According to r2SCAN meta-GGA, Ti<sub>4</sub>Cd<sub>2</sub>N<sub>3</sub> in P-3m1 has a shear modulus of 80 GPa and a Young's modulus (Y) of 204 GPa.
According to r2SCAN+U, V<sub>9</sub>Ni<sub>4</sub>O<sub>27</sub> in P-1 (remark: the magnetic order is undecided) has a net magnetic moment μ of 0.17 Bohr magnetons per atom.